DFT results

formula, space group, system, functional, atomic volume [A^3/atom]
InGaAl2O6, R3, ε_biax = -2.4% in the (0001) plane, DFT-LDA, 9.2
Ge3C, R3m, -, r2SCAN meta-GGA, 17.2